First-principles data

We ran rev-vdW-DF2 on a nanosheet of BO2N (uniaxially strained in-plane by +1%, normal to a shortest lattice vector) and found that its energy relative to the unstrained structure is 0.665 meV per atom and its 2D uniaxial stress σ (positive in tension) is 1.304 N/m.
We ran Stillinger-Weber (force field) on orthorhombic Zn3STe2 (C222, orthorhombic) (+2.4% biaxial strain in (001), no Poisson relaxation) and found that its energy relative to the unstrained structure is 14.86 meV per atom and its avg. in-plane stress (+ = tension) is 3.619 GPa.
When zinc-blende BP (F-43m) (+1.5% uniaxial strain along [111]) is calculated with r2SCAN meta-GGA, the energy relative to the unstrained structure is 3.406 meV per atom and the axial stress under uniaxial loading (tensile positive) is 6.168 GPa.
We ran CHGNet 0.3.0 (machine-learned potential) on cubic ordered Cs0.25K0.75Cl (Pm-3m, cubic) ((001) plane strained biaxially by +1.6%) and found that its energy relative to the unstrained structure is 2.023 meV per atom and its avg. in-plane stress (+ = tension) is 0.526 GPa.
When tetragonal hafnium dioxide (+4.5% shear deformation between [001] and [100]) is calculated with PW91, the energy relative to the unstrained structure is 1.091 meV per atom and the stress in shear is 0.635 GPa.
We ran MACE-MPA-0 (machine-learned potential) on monoclinic AlGaO3 (Cm, monoclinic) (-3% biaxial strain in (010), no Poisson relaxation) and found that its energy relative to the unstrained structure is 25.71 meV per atom and its avg. in-plane stress (+ = tension) is -14.23 GPa.
When ZrO2 (Pca21) (-2% biaxial strain in the (001) plane) is calculated with r2SCAN meta-GGA, the energy relative to the unstrained structure is 14.22 meV per atom and the avg. in-plane stress (+ = tension) is -9.820 GPa.
We ran DFT (PBE) on Sc2O2Te (I4/mmm) (+1% uniaxial strain along [001]) and found that its energy relative to the unstrained structure is 0.620 meV per atom and its axial stress under uniaxial loading (tensile positive) is 1.303 GPa.
We ran DFT (PBE) on orthorhombic ordered Ge0.5Si0.5O2 (Cmmm, orthorhombic) (+1.5% strain along the [100] axis, no transverse cell relaxation) and found that its energy relative to the unstrained structure is 2.758 meV per atom and its axial stress under uniaxial loading (tensile positive) is 7.115 GPa.
When Si2GeO6 (C2) (+0.8% biaxial strain in the (001) plane) is calculated with PET-OMat-S (machine-learned potential), the energy relative to the unstrained structure is 0.447 meV per atom and the avg. in-plane stress (+ = tension) is 0.654 GPa.
We ran rigid-ion Morse (force field) on BaSrZr2O6 (P4/mmm) (+2.25% shear strain between [100] and [001]) and found that its energy relative to the unstrained structure is 1.742 meV per atom and its stress in shear is 1.705 GPa.
When trigonal ordered CrW0.5Mo0.5N2 (P3m1, trigonal) ((0001) plane strained biaxially by -2%) is calculated with SevenNet-l3i5 (machine-learned potential), the energy relative to the unstrained structure is 15.74 meV per atom and the avg. in-plane stress (+ = tension) is -13.82 GPa.
When trigonal ordered Hg0.5Zn0.5S0.5Se0.5 (P3m1, trigonal) ((11-20) plane strained biaxially by +1%) is calculated with vdW-DF-C09, the energy relative to the unstrained structure is 1.178 meV per atom and the avg. in-plane stress (+ = tension) is 0.809 GPa.
We ran PET-OMat-S (machine-learned potential) on wurtzite indium(III) arsenide (P63mc, hexagonal) (+1% biaxial strain in (11-20), no Poisson relaxation) and found that its energy relative to the unstrained structure is 2.131 meV per atom and its avg. in-plane stress (+ = tension) is 1.108 GPa.
When a nanosheet of MoTe2 (molybdenum(IV) telluride) (-2.4% in-plane biaxial strain) is calculated with Stillinger-Weber (force field), the energy relative to the unstrained structure is 14.96 meV per atom and the mean normal membrane stress (tension positive) is -2.826 N/m.
We ran GFN1-xTB (tight binding) on monoclinic Al3In2NP4 (Cm, monoclinic) ((010) plane strained biaxially by -1%) and found that its energy relative to the unstrained structure is 1.627 meV per atom and its avg. in-plane stress (+ = tension) is -1.239 GPa.
We ran DFT (PBE) on orthorhombic NaGeNO (Pca21, orthorhombic) (+4.5% shear deformation between [001] and [010]) and found that its energy relative to the unstrained structure is 3.459 meV per atom and its stress in shear is 1.808 GPa.
When rhombohedral AgCrSe2 (silver chromium diselenide) (R3m, rhombohedral) ((0001) plane strained biaxially by +0.5%) is calculated with CHGNet 0.3.0 (machine-learned potential), the energy relative to the unstrained structure is 0.080 meV per atom and the avg. in-plane stress (+ = tension) is 0.108 GPa.
When tetragonal ordered Hf0.25Zr0.75O2 (P-42m, tetragonal) ((110) plane strained biaxially by -2%) is calculated with PET-OMat-S (machine-learned potential), the energy relative to the unstrained structure is 8.132 meV per atom and the avg. in-plane stress (+ = tension) is -5.868 GPa.
When monoclinic SbVBr8 (P2, monoclinic) (-4.5% biaxial strain in (010), no Poisson relaxation) is calculated with PBE+D3(BJ), the energy relative to the unstrained structure is 14.94 meV per atom and the avg. in-plane stress (+ = tension) is -2.021 GPa.
We ran r2SCAN+rVV10 on BN (P-6m2) (+3% biaxial strain in the (0001) plane) and found that its energy relative to the unstrained structure is 51.29 meV per atom and its avg. in-plane stress (+ = tension) is 29.65 GPa.
When monoclinic BiSbSe2Te (C2/m, monoclinic) (ε_[001] = -1%, uniaxial) is calculated with PET-OMAD-S+D3(BJ) (machine-learned potential), the energy relative to the unstrained structure is 0.350 meV per atom and the axial stress under uniaxial loading (tensile positive) is -0.412 GPa.
We ran PBE+D3 on tetragonal ordered Cd0.5Hg0.5Br2 (P-4m2, tetragonal) (+1.5% biaxial strain in (001), no Poisson relaxation) and found that its energy relative to the unstrained structure is 1.725 meV per atom and its avg. in-plane stress (+ = tension) is 0.527 GPa.
We ran DFT-LDA on orthorhombic CsO3Cl (Pmn21, orthorhombic) ((100) plane strained biaxially by +4.5%) and found that its energy relative to the unstrained structure is 9.625 meV per atom and its avg. in-plane stress (+ = tension) is 1.794 GPa.